Calculated properties

| Crystal | Case | Functional | Remark | Length of the newly formed Si-H bond in the product [Å] |
|---|---|---|---|---|
| Si(100)-(2×1) slab fully Br-capped at the dimers, one Br per dimer atom | etch step (*Si)2(*SiBr)SiBr + H(g) → Si-H-Si, with the radical bridging the two atoms whose bond has parted (H• breaking the Si-Si dimer bond), surface unit cell of 1.18 nm² | r2SCAN+rVV10 | its electronic state is in doubt | 1.65 |